[PBE0-D3(BJ)//ωB97X-D3(BJ)] gas-phase dissociative ionization e⁻ + Ru(dmae)2 → Ru(dmae) + dmae⁺ (rearranged) + 2 e⁻, dmae: 2-dimethylaminoethoxo (remark: not checked against measurements; a ground state's spin is unsure): thermochemical threshold Eth(0 K) = 10.04 eV
[B2GP-PLYP-D3(BJ)//ωB97X-D3(BJ)] gas-phase dissociative electron attachment e⁻ + IrCp(CO)(NMe3) → Ir(CO)(NMe3) + Cp⁻ (remark: not checked against measurements): thermochemical threshold Eth(0 K) = 1.35 eV
[r²SCAN-D4//ωB97X-D3(BJ)] formation of the TiHCl2⁺/H⁻ ion pair in electron collisions with free TiH2Cl2 molecules (remark: not checked against measurements; a ground state's spin is unsure): thermochemical threshold Eth(0 K) = 10.10 eV
[ωB97M-V//ωB97X-D3(BJ)] gas-phase reaction e + TaF5(PH3) → PH3⁺ + TaF5 + 2e (remark: not checked against measurements): thermochemical threshold Eth(0 K) = 10.40 eV